Task: estimate the MACE-MPA-0 (machine-learned potential) result for a (001) slab of silver metaborate (C2/c) (9.5 Å thick).
Answer: surface energy γ 0.49 J m-2

Q: What does LDA give for Ti3Ni (P6_3/mmc)?
A: The average DOS within approximately ±0.4 eV of the Fermi level is 1.470 states/eV per atom.

Q: What does HSE12s give for a (10-11) slab of Sn3Sb2Se6 (P-31m) (9.3 Å thick) (remark: doubtful: this k-mesh is coarse for a metal)?
A: The ionization energy is 4.28 eV.

Task: estimate the PBEsol result for Co4SiGe3 (Cm).
Answer: formation energy -0.35 eV/atom

Q: What does r²SCAN+rVV10 give for the (100) surface of BaSrCa2Sb2O (I4mm) (12.0 Å film)?
A: The vacuum work function is 3.08 eV.

Task: estimate the HSE06 result for a (10-10) slab of TiMoSi (P-62m) (11.9 Å thick).
Answer: average DOS within approximately ±0.2 eV of the Fermi level 0.500 states/eV per atom

Task: estimate the optPBE-vdW result for a (100) slab of BaCaPt (P4/nmm) (11.8 Å thick).
Answer: vacuum work function 2.85 eV

Q: What does PBEsol give for RhNiCu4 (P4/mmm)?
A: The bulk modulus K is 193 GPa.

Q: What does PET-OMat-S (machine-learned potential) give for Ir4SbAs3S4 (R3)?
A: The transverse wave speed cT in a polycrystalline solid is 3.098 km/s and the θD from the mean sound velocity is 395.3 K.

Q: What does PBEsol give for a Fe_Al center in MoSi2-type Au2Al (site fraction 1/9)?
A: The energy of substitution is 1.40 eV.

Q: What does vdW-DF3-opt2 give for Ag5Al7 (Pm)?
A: The average DOS within approximately ±0.4 eV of the Fermi level is 0.321 states/eV per atom.

Task: estimate the rev-vdW-DF2 result for a neutral Se vacancy (next to 2 Hf and 1 Zr) in HfZr2TaSe8 (P2/m) (24-atom cell, from the pure elements).
Answer: energy of formation 3.61 eV

Task: estimate the r²SCAN+D3(BJ) result for Y2SiS (I4_1/amd).
Answer: formation energy -1.70 eV/atom

Task: estimate the HSEsol result for a (010) slab of Sc4N2Se3 (C2/m) (3.7 Å thick).
Answer: ionization energy 6.74 eV

Task: estimate the PET-OMat-S (machine-learned potential) result for a Vac_Sn (q = 0) center (next to 6 Ag, 2 In and 4 Sn) in Au2Ag7InSn2 (Amm2) (36-atom cell, chemical potentials of the pure elements).
Answer: energy of formation -0.25 eV

Q: What does r²SCAN+rVV10 give for a Fe_Mo center (next to 4 Mo, 1 Ta and 3 Ti) in Ti3TaMo8 (Immm) (site fraction 1/24)?
A: The average DOS within approximately ±0.4 eV of the Fermi level is 0.669 states/eV per atom.

Q: What does r2SCAN give for an In_Ni center in Sr3NiIrO6 (R-3c) (site fraction 1/4)?
A: The energy of substitution is -1.57 eV.

Q: What does HSE06 give for a (001) slab of aluminium niobate (P2/c) (12.2 Å thick)?
A: The electron affinity χ is 3.37 eV.

Q: What does HSE06 give for a Vac_Mn (q = 0) center (next to 2 Al, 6 Ga and 4 Mn) in Mn3Ga2Al (Cmmm) (calculated in a cell of 36 atoms)?
A: The average DOS within approximately ±0.4 eV of the Fermi level is 0.340 states/eV per atom, the spin polarization ratio near the Fermi energy is -31.12 %, the M_tot per cell is 59.48 Bohr magnetons and the largest atomic spin magnetic moment is 3.951 Bohr magnetons.

Q: What does r2SCAN give for Zr2MoRh (P4/mmm)?
A: The average DOS within approximately ±0.4 eV of the Fermi level is 0.780 states/eV per atom.

Task: estimate the MACE-MPA-0 (machine-learned potential) result for Ag2GaBO4 (I-4).
Answer: volume 11.7 Å3/atom

Q: What does N12 give for Pb7S2Se3Te2 (P-1)?
A: The calculated max. energy gap near EF is 0.564 eV and the calculated ε(lowest unoccupied) − ε(highest occupied) is 0.564 eV.

Q: What does PBEsol give for MnFeCoNi (P3m1)?
A: The C12 is 199.8 GPa, the C13 is 140.9 GPa, the C33 is 485.5 GPa, the C44 is 116.8 GPa, the largest atomic spin magnetic moment is 1.363 Bohr magnetons and the VRH Poisson's ratio is 0.284.
Experimentally, MnFeCoNi (Fm-3m) has a Poisson's ratio of 0.22 (polycrystal).

Task: estimate the MACE-MPA-0 (machine-learned potential) result for a (010) slab of InPd4Sb3 (Imm2) (16.8 Å thick).
Answer: surface energy γ 0.90 J m-2